1. TbFe(CN)6·4H2O [Cmcm]: r2SCAN+rVV10 mean on-site interatomic force constant (IFC) for Tb 249 N/m, mean on-site interatomic force constant (IFC) for Fe 530 N/m, mean on-site interatomic force constant (IFC) for C 722 N/m, mean on-site interatomic force constant (IFC) for O 579 N/m, mean on-site interatomic force constant (IFC) for N 654 N/m, mean on-site interatomic force constant (IFC) for H 273 N/m
2. HgNO2 [P21/c]: r2SCAN+rVV10 mean on-site interatomic force constant (IFC) for Hg 119 N/m, mean on-site interatomic force constant (IFC) for N 599 N/m, mean on-site interatomic force constant (IFC) for O 355 N/m
3. Ge2SiO6 [C2/c]: r2SCAN meta-GGA mean on-site interatomic force constant (IFC) for Ge 632 N/m, mean on-site interatomic force constant (IFC) for Si 740 N/m, mean on-site interatomic force constant (IFC) for O 347 N/m
4. Al2BiSb [I-42d]: r2SCAN+rVV10 mean on-site interatomic force constant (IFC) for Al 124 N/m, mean on-site interatomic force constant (IFC) for Bi 132 N/m, mean on-site interatomic force constant (IFC) for Sb 142 N/m
5. tetragonal LiYbF4: r2SCAN meta-GGA mean on-site interatomic force constant (IFC) for Li 70 N/m, mean on-site interatomic force constant (IFC) for Yb 286 N/m, mean on-site interatomic force constant (IFC) for F 112 N/m
6. Sr5As2P6 [C2/m]: r2SCAN+rVV10 mean on-site interatomic force constant (IFC) for Sr 78 N/m, mean on-site interatomic force constant (IFC) for As 111 N/m, mean on-site interatomic force constant (IFC) for P 153 N/m
7. BaNb2O6 [C2/m]: r2SCAN meta-GGA mean on-site interatomic force constant (IFC) for Ba 95 N/m, mean on-site interatomic force constant (IFC) for Nb 554 N/m, mean on-site interatomic force constant (IFC) for O 219 N/m
8. LaRhSi2 [Cmcm]: r2SCAN meta-GGA mean on-site interatomic force constant (IFC) for La 113 N/m, mean on-site interatomic force constant (IFC) for Rh 168 N/m, mean on-site interatomic force constant (IFC) for Si 113 N/m